Computed values

a bilayer of GaSe-type GaInS2 (S-In-Ga-S from the bottom) on HfSe2 in AbC AccA stacking (sites lettered from the bottom, anions in capitals, strained to a common lattice) was studied in HSE06 on r2SCAN+rVV10 geometries (remark: not checked against measurements), where its Ev(Γ) vs. top-surface vacuum level equals -5.660 eV, its wavefunction weight on layer 1 from the bottom at the valence band edge Ev equals 100 %, its wavefunction weight on layer 2 from the bottom at the valence band edge Ev equals 0.00 %, its CBM at M vs. vacuum (top surface) equals -4.464 eV, its contribution of layer 1 from the bottom to the conduction band minimum equals 99 % and its contribution of layer 2 from the bottom to the conduction band minimum equals 1 %. Within r²SCAN, the Pd3Si-terminated Fe2P-type Pd2Si(0001) / 7.4 F atoms per nm² / Pd3Si2-terminated Fe2P-type Pd2Si(0001) junction (layers from bottom to top, close-packed rows in parallel, the two leads related by a twin) (remark: this method missed its lab check; an idealized interface; the parted faces rebuild; a lower structure may exist) is found to have a W_sep at the weakest cut of 1.60 J/m^2. CHC adsorbed on (110)-oriented, Al/Rh-terminated RhAl after predeposition of 15.8 Al atoms per nm² (cell cross-section 1.01 nm^2) was studied in optB88-vdW//rev-vdW-DF2 (remark: the same calculation in rev-vdW-DF2 missed its lab check on clean surfaces; the surface itself rearranges; an adsorbed state may be short-lived), where its formation energy referenced to gas-phase CH4 and H2 equals 3.18 eV and its adsorption energy difference from the bare surface (positive if weaker) equals 0.08 eV. the reaction Ni(EtCp)2* → Ni(cyclo[C(CHCH3)CHCHCHCH])(EtCp)* + H* on Al-terminated Ni2Al3(10-11) was studied in r2SCAN+rVV10//rev-vdW-DF2 (remark: the same calculation in rev-vdW-DF2 missed its lab check), where its ETS − EIS, with the adsorbed reactant as initial state equals 1.14 eV and its transition-state energy relative to the gas-phase reactant equals -0.66 eV. Within r2SCAN+rVV10, the band of the Zn-C stretch of CH2 bonded to C and Zn (one mode per cell) at the reacting site after the step ZnEt2 → ZnEt* + Et* on pristine Ir(111) slab (supercell cross-section 1.0 nm²) (remark: noisy force constants; the product may have lower forms) is found to have a k∥ (Cartesian, interatomic, along the bond) of 9.2 eV/Å². Within HSE06 on r2SCAN geometries, an O atom (bonded to 1 In and 3 Zn; 3.52 Å from the defect) at an O vacancy (charge +2; the missing O was bonded to 1 In and 3 Zn; nearest metals Zn at 2.0 Å, Zn at 2.1 Å, Zn at 2.5 Å, In at 2.8 Å and In at 2.9 Å) in amorphous indium-zinc oxide (1:2 In:Zn) (remark: such values missed their lab check; a learned potential made the glass; includes a lasting rearrangement of the glass) is found to have a nuclear quadrupole coupling constant C_Q of ¹⁷O of -1.73 MHz. Within r2SCAN+rVV10//rev-vdW-DF2, the reaction Cu(hfac)(vtms)(g) + 2 Al(CH3CH(CH2)CH3)3(g) → CuAl2(s) + vtms(g) + 19/8 CH3C(CH2)CH3(g) + 13/2 CH2CCH2(g) + 2 H2O(g) + 6 HF(g) (hfac: hexafluoroacetylacetonate, vtms: vinyltrimethylsilane, SiC5H12) (remark: this method missed its lab check, putting depositions too far uphill) is found to have a reaction energy (electronic) of 14.03 eV, a Gibbs free energy of reaction at 200 °C and 1 bar partial pressure of each gas of 1.47 eV, a Gibbs free energy of reaction at 300 °C and 1 bar partial pressure of each gas of -0.89 eV and a Gibbs free energy of reaction at 400 °C and 1 bar partial pressure of each gas of -3.24 eV. Within r²SCAN, polar orthorhombic (Pca21) HfO2 with Ba on 6.25% of the cation sites and compensating vacancies on 3.12% of the O sites (clamped to the polar phase's (111) plane at -2% biaxial strain, in its own lowest orientation, one quasi-random Hf30Ba2O62 cell) (remark: not checked against measurements) is found to have a ΔE vs. polar Pca21 film of 0.0 meV per formula unit. Rhenium replacing zinc (Re(Zn)) in MgZnSe2 (space group #115) (alloy with an ordered atomic arrangement) was studied in DD-RSH-CAM, where its distance between Re and its nearest neighbor Se in the +3 charge state equals 2.35 Å, its rhenium displacement from the lattice site in the +3 charge state equals 0.01 Å, its distance between Re and its nearest neighbor Se in the +2 charge state equals 2.38 Å, its rhenium displacement from the lattice site in the +2 charge state equals 0.01 Å, its distance between Re and its nearest neighbor Se in the +1 charge state equals 2.49 Å and its rhenium displacement from the lattice site in the +1 charge state equals 0.01 Å. the bond scission of adsorbed CHCHCH that gives C2H2* and CH* on the Al-terminated (100) surface of NiAl was studied in optB88-vdW//rev-vdW-DF2 (remark: not checked against measurements), where its reaction energy E_rxn, non-interacting separate adsorbates equals 0.25 eV. A Ga atom (bonded to 2 N at 1.87 to 1.91 Å, 1 O at 1.93 Å and 1 F at 2.08 Å; bonded to the added F; 0.7 Å into the GaN from the interface at the Ga face (0001) of GaN) at an N vacancy with added F (charge +2; 1.4 Å into the GaN from the interface at the Ga face (0001) of GaN) in a stack of GaN capped with SiO2 on its polar surfaces was studied in r2SCAN ΔSCF on HSE06 geometries (remark: atoms' shifts narrowly missed their lab check; one small model of the interface; a final state kept from drawing electrons into an empty level), where its ΔBE(Ga 2p) vs. the interior average of defect-free GaN equals 2.18 eV. Within PBEsol on r2SCAN+rVV10 geometries, a free-standing (111) film of 6 cation layers cut from monoclinic (P21/c) ZrO2 (bare, doped with 2 Gd for Zr and 1 O vacancy per 49 Å² cell, dopants in the middle layers) (remark: not checked against measurements) is found to have a dopant formation energy with bixbyite Gd2O3 as source and monoclinic ZrO2 as sink of 0.608 eV per Gd and an absolute difference in vacuum-level step between the doped and undoped films of 0.23 eV.